formula; symmetry; method; electronic permittivity by r2SCAN
MgGa2Ge2O8; Cmce; DFT-r2SCAN; 3.58